Simulation summary

Sc4Pd2AuGa in R-3m, (10-10) surface, 4.0 Å film; r²SCAN; average distance from each atom to its closest neighbor: 2.668 Å; z_max − z_min of the slab's atomic positions: 2.740 Å; minimum atomic pair distance r_min: 2.512 Å
K2AgVS4 in Fddd, (010) surface, 12.8 Å film; HSE06; average distance from each atom to its closest neighbor: 2.442 Å; z_max − z_min of the slab's atomic positions: 11.94 Å; minimum atomic pair distance r_min: 2.129 Å
trigonal TaVN in #156, (11-20) surface, thickness t = 6.0 Å; r²SCAN; average distance from each atom to its closest neighbor: 1.978 Å; z_max − z_min of the slab's atomic positions: 4.455 Å; minimum atomic pair distance r_min: 1.898 Å
cubic Sn (elemental tin) in #205, (110) surface, thickness t = 6.4 Å; PBEsol; average distance from each atom to its closest neighbor: 3.025 Å; z_max − z_min of the slab's atomic positions: 5.588 Å; minimum atomic pair distance r_min: 3.011 Å
Ti3V in Cmcm, (001) surface, 8.5 Å film; r²SCAN; average distance from each atom to its closest neighbor: 2.542 Å; z_max − z_min of the slab's atomic positions: 6.262 Å; minimum atomic pair distance r_min: 2.512 Å
rhombohedral Rh2Cu2Zn3 in #166, (0001) surface, thickness t = 12.0 Å; r²SCAN; average distance from each atom to its closest neighbor: 2.472 Å; z_max − z_min of the slab's atomic positions: 10.69 Å; minimum atomic pair distance r_min: 2.383 Å
MnAuO3 in P21/m, (100) surface, 13.3 Å film; r²SCAN (remark: not the ground state); average distance from each atom to its closest neighbor: 1.886 Å; z_max − z_min of the slab's atomic positions: 11.74 Å; minimum atomic pair distance r_min: 1.670 Å
tetragonal Ti3Nb2 in #139, (001) surface, thickness t = 21.8 Å; r²SCAN; average distance from each atom to its closest neighbor: 2.816 Å; z_max − z_min of the slab's atomic positions: 20.33 Å; minimum atomic pair distance r_min: 2.785 Å
tetragonal CaScSe2 in #129, (100) surface, thickness t = 4.0 Å; r²SCAN; average distance from each atom to its closest neighbor: 2.677 Å; z_max − z_min of the slab's atomic positions: 2.602 Å; minimum atomic pair distance r_min: 2.596 Å
orthorhombic CdHg4SSe4 in #44, (100) surface, thickness t = 8.6 Å; r²SCAN; average distance from each atom to its closest neighbor: 2.573 Å; z_max − z_min of the slab's atomic positions: 7.173 Å; minimum atomic pair distance r_min: 2.493 Å
SrO2 in Immm, (100) surface, 10.5 Å film; HSE06; average distance from each atom to its closest neighbor: 1.815 Å; z_max − z_min of the slab's atomic positions: 8.311 Å; minimum atomic pair distance r_min: 1.466 Å
tetragonal AgSn in #87, (110) surface, thickness t = 22.5 Å; r²SCAN; average distance from each atom to its closest neighbor: 2.886 Å; z_max − z_min of the slab's atomic positions: 21.62 Å; minimum atomic pair distance r_min: 2.842 Å
hexagonal In2Se (diindium selenide) in #194, (0001) surface, thickness t = 22.5 Å; r²SCAN; average distance from each atom to its closest neighbor: 2.975 Å; z_max − z_min of the slab's atomic positions: 20.60 Å; minimum atomic pair distance r_min: 2.962 Å
hexagonal LaZnAsN in #186, (11-20) surface, thickness t = 8.0 Å; r²SCAN; average distance from each atom to its closest neighbor: 2.116 Å; z_max − z_min of the slab's atomic positions: 6.139 Å; minimum atomic pair distance r_min: 1.872 Å
MgLu2TiO6 in P21/c, (010) surface, 11.1 Å film; HSE06; average distance from each atom to its closest neighbor: 1.981 Å; z_max − z_min of the slab's atomic positions: 10.04 Å; minimum atomic pair distance r_min: 1.804 Å
tetragonal CoCu3Al in #107, (110) surface, thickness t = 7.5 Å; PBEsol; average distance from each atom to its closest neighbor: 2.426 Å; z_max − z_min of the slab's atomic positions: 6.183 Å; minimum atomic pair distance r_min: 2.369 Å
Sr2Pd2Zn3 in C2/m, (110) surface, 11.4 Å film; r²SCAN; average distance from each atom to its closest neighbor: 2.703 Å; z_max − z_min of the slab's atomic positions: 10.46 Å; minimum atomic pair distance r_min: 2.467 Å
Ba3In2O4S2 in I4/mmm, (101) surface, 8.4 Å film; HSE06; average distance from each atom to its closest neighbor: 2.391 Å; z_max − z_min of the slab's atomic positions: 7.674 Å; minimum atomic pair distance r_min: 2.113 Å
tetragonal FePt4 in #87, (110) surface, thickness t = 8.7 Å; r²SCAN; average distance from each atom to its closest neighbor: 2.626 Å; z_max − z_min of the slab's atomic positions: 7.409 Å; minimum atomic pair distance r_min: 2.587 Å
rhombohedral Ir2CuAl4 in #166, (0001) surface, thickness t = 13.3 Å; r²SCAN; average distance from each atom to its closest neighbor: 2.491 Å; z_max − z_min of the slab's atomic positions: 11.57 Å; minimum atomic pair distance r_min: 2.473 Å
trigonal NaTl2CrCl6 in #164, (11-20) surface, thickness t = 6.9 Å; HSE06; average distance from each atom to its closest neighbor: 2.543 Å; z_max − z_min of the slab's atomic positions: 6.493 Å; minimum atomic pair distance r_min: 2.329 Å
tetragonal PtNi3Al4 in #139, (100) surface, thickness t = 4.1 Å; r²SCAN; average distance from each atom to its closest neighbor: 2.460 Å; z_max − z_min of the slab's atomic positions: 2.174 Å; minimum atomic pair distance r_min: 2.414 Å
tetragonal UBi2 (uranium dibismuthide) in #129, (100) surface, thickness t = 11.0 Å; PBEsol (remark: not the ground state); average distance from each atom to its closest neighbor: 3.114 Å; z_max − z_min of the slab's atomic positions: 9.173 Å; minimum atomic pair distance r_min: 3.051 Å
tetragonal SrMnSi in #129, (100) surface, thickness t = 7.9 Å; PBEsol; average distance from each atom to its closest neighbor: 2.574 Å; z_max − z_min of the slab's atomic positions: 6.221 Å; minimum atomic pair distance r_min: 2.267 Å